Computed values

Crystal	Case	Functional	Remark	Result
gaseous 4-FC6H4NH2	name: 4-fluoroaniline	B2GP-PLYP-D3(BJ)//ωB97X-D3(BJ)	-	IE_v 8.05 eV; adiabatic ionization energy 7.68 eV
gaseous Si(NHSiMe3)	name: (trimethylsilylamido)silicon	B2GP-PLYP-D3(BJ)//ωB97X-D3(BJ)	not checked against measurements	IE_v 6.40 eV; adiabatic ionization energy 6.09 eV
gaseous B(OMe)	name: methoxoboron	ωB97M-V//ωB97X-D3(BJ)	not checked against measurements	IE_v 9.39 eV; adiabatic ionization energy 9.06 eV
gaseous MnCp2	name: bis(cyclopentadienyl)manganese	B2GP-PLYP-D3(BJ)//ωB97X-D3(BJ)	a ground state's spin is unsure	IE_v 5.78 eV